Simulation summary

Within r²SCAN+rVV10, rhombohedral YKO2 (R-3m, rhombohedral) is found to have a density of 4.20 g/cc, a formation energy with respect to competing phases of -155 meV/atom and a cohesive energy (E_coh) of 5.80 eV per atom. Within r²SCAN+rVV10, alpha-quartz SiO2 is found to have a density of 2.71 g/cc and a cohesive energy (E_coh) of 6.56 eV per atom. In experiments on SiO2 (P3221), the density is 2.66 g/cm³ (quartz (low), X-ray density) and the cohesive energy is 1851 kJ/mol (quartz, 0 K). SrLa4PtSi4 (Cmcm) was studied in r²SCAN, where its density equals 6.01 g/cc, its cohesive energy (E_coh) equals 5.02 eV per atom and its DOS at the Fermi level equals 0.531 per eV per atom. orthorhombic CoReB (Pnma, orthorhombic) (spin polarization neglected) was studied in r²SCAN, where its density equals 14.48 g/cc, its cohesive energy (E_coh) equals 6.37 eV per atom and its DOS at the Fermi level equals 0.62 per eV per atom. rhombohedral Ni3Ca2F12 (R-3, rhombohedral) was studied in r²SCAN+U, where its density equals 3.71 g/cc and its formation energy with respect to competing phases equals 10 meV/atom. Within GGA-PBE, trigonal GaAuCd2O4 (P-3m1, trigonal) is found to have a density of 8.31 g/cc, a formation energy with respect to competing phases of 207 meV/atom, a cohesive energy (E_coh) of 3.36 eV per atom and a DOS at the Fermi level of 0.224 per eV per atom. Within r²SCAN, LaRh3GaGe (P-6m2) is found to have a density of 9.35 g/cc, a formation energy with respect to competing phases of -5 meV/atom, a cohesive energy (E_coh) of 5.39 eV per atom and a DOS at the Fermi level of 0.30 per eV per atom. Rb2AgBiCl6 (I4/m) was studied in r²SCAN+rVV10, where its density equals 3.96 g/cc, its formation energy with respect to competing phases equals 12 meV/atom and its cohesive energy (E_coh) equals 3.12 eV per atom.